Computed values

* CNZr2 (P63/mmc): DFT (r2SCAN) density of states within about 0.2 eV of the Fermi level 0.342 states/eV per atom
* CoFe2Ni2Pt (P4mm), -1.6% (110) biaxial strain: optB88-vdW density of states within about 0.2 eV of the Fermi level 1.059 states/eV per atom, spin polarisation near the Fermi level -61.64 %, largest spin moment on one atom 2.672 μB
* AlO4W (Cmmm): r2SCAN+SOC density of states within about 0.2 eV of the Fermi level 0.170 states/eV per atom
* Al3ZnZr2 (R-3m): GAM density of states within about 0.2 eV of the Fermi level 0.465 states/eV per atom